Calculated properties

formula  system  method  remark  result
one Sb atom on free-standing monolayer 1H-MoSe2 with O in place of one Se of the upper face  at the transition state for passing through  r2SCAN+rVV10  -  z − z$_{mid}$, with z$_{mid}$ the mid-plane of the sheet -1.40 Å; Sb Bader charge 0.48 e; Hirshfeld magnetic moment of Sb 0.18 μB; N↑ − N↓ 1 μB; nearest-neighbour Sb–Se distance 2.50 Å; nearest-neighbour Sb–Mo distance 2.62 Å
Hf(NH$_{2}$)Cl$_{4}$* → Hf(NH$_{2}$)Cl$_{3}$* + Cl* on Hf/N-terminated HfN(100)  -  rev-vdW-DF2  this method puts whole depositions too far uphill; the program warned about an electronic state  surface reaction energy ΔE, each adsorbate in its own cell -0.41 eV
Si(100) 2×1 with each dimer OH-capped on one atom and H-capped on the other, the OH-capped atoms all on the same side of the row  etch step (*Si)2(*SiH)Si(OH) + HF(g) + H2O(g) → (*Si)2(*SiH)SiF + H2O(g) + H2O(g) (HF replacing OH, with H2O as the proton's relay), A = 1.18 nm² per surface cell  transition-state theory on RPBE//r2SCAN+rVV10  r2SCAN+rVV10 missed its lab check on barriers; a higher saddle may lie on the way; the products lie above the transition state  common logarithm of the elementary-step rate constant in s⁻¹ at 25 °C, referenced to the adsorbed state -3.7; common logarithm of the elementary-step rate constant in s⁻¹ at 250 °C, referenced to the adsorbed state 2.8; common logarithm of the elementary-step rate constant in s⁻¹ at 600 °C, referenced to the adsorbed state 6.2
pristine (100) surface of TiN  1,3-diisopropylimidazol-2-ylidene adsorbed, slab cell with a surface area of 1.16 nm²  transition-state theory on r2SCAN+rVV10  not checked against measurements; crowded by its periodic images  activation energy for molecular desorption from the Arrhenius equation at 250 °C 1.68 eV; log10(A$_{des}$ / s⁻¹) for molecular desorption at 250 °C 17.8; log10 of the molecular desorption rate constant in s⁻¹ at 150 °C -2.3; log10 of the molecular desorption rate constant in s⁻¹ at 250 °C 1.6; log10 of the molecular desorption rate constant in s⁻¹ at 350 °C 4.2; log10 of the molecular desorption rate constant in s⁻¹ at 450 °C 6.0